Simulation summary

monoclinic Ga2SeSTe (space group Cc, monoclinic), [010]–[001] shear strain: +4.5%; r2SCAN (remark: doubtful); conduction-band effective mass 0.40 m0
ZnPtF6 (space group R-3); HSE06; conduction-band effective mass 1.57 m0
rhombohedral Ba2LaTaO6 (space group R-3, rhombohedral), uniaxially strained by +0.75% along [1-100]; rSCAN (remark: doubtful); conduction-band effective mass 0.76 m0
orthorhombic BiN2F5 (space group Immm, orthorhombic); r2SCAN+D3(BJ); conduction-band effective mass 1.50 m0
Rb2SeBr6 (space group Fm-3m), on the lattice of Rb2SeCl6; PBEsol; conduction-band effective mass 0.24 m0
cubic potassium hexabromotellurate, uniaxially strained by -2% along [001]; PBEsol; conduction-band effective mass 0.34 m0
trigonal Cd2SSe (space group P3m1, trigonal), [11-20]–[1-100] shear strain: +2.25%; PBEsol; conduction-band effective mass 0.08 m0
orthorhombic In2GaAlN4 (space group Imm2, orthorhombic), +1% equibiaxial strain in (001); PBEsol+D3; conduction-band effective mass 0.13 m0
R-niobium pentoxide; rev-vdW-DF2; conduction-band effective mass 0.64 m0; vs experiment: Nb2O5 (α): electron mass 4 m_e (oxygen-deficient, n-type, Seebeck effect)
tetragonal LaScAl2O6 (space group P4/mmm, tetragonal), under an applied pressure of 9 GPa; r2SCAN; conduction-band effective mass 0.79 m0
epsilon-indium sulfide, uniaxially strained by +1.5% along [0001]; PBEsol; conduction-band effective mass 0.07 m0
Sr2NH (space group Fd-3m), on the lattice of Sr2NF; PBEsol; conduction-band effective mass 0.61 m0